{"formula": "4H-SiC", "sg": "No. 186", "case": "silicon–scandium defect pair (Si_C–Sc_Si), 4H, q = +4, Cs symmetry", "xc": "PBEsol at r2SCAN's lattice", "remark": "further local modes may be missing", "average distance between the defect Si atom and 3 neighboring C atoms [angstrom]": 1.857}